Calculated properties

Calculations on a thin (001)-oriented layer of Fe<sub>2</sub>Pd<sub>6</sub>Ag intermetallic (about 8 Å thick (on the ordered crystal's own axes), with Mn for the outermost Fe) with r²SCAN yield a work function of 3.98 eV.

Calculations on Mg2MnI6 (P-31m) with evGW0@r2SCAN yield a calculated band gap of 4.94 eV.